Ni on Si's site near the interface of pseudomorphic Si0.75Ge0.25 on Si(001), 1.9 Å on the Si side of interface 1, site bonded to 4 Si atoms
functional: HSE06
remark: one site in one model
Franck–Condon (vertical) charge transition level, -1 → -2, above the Si₀.₇₅Ge₀.₂₅ valence band edge: 0.88 eV
structural relaxation energy after vertical charging, q = -1 to q = -2: 0.12 eV
Franck–Condon (vertical) charge transition level, -2 → -1, above the Si₀.₇₅Ge₀.₂₅ valence band edge: 0.64 eV
structural relaxation energy after vertical charging, q = -2 to q = -1: 0.12 eV
ΔQ between the relaxed geometries of charge states -1 and -2: 1.8 amu^½ Å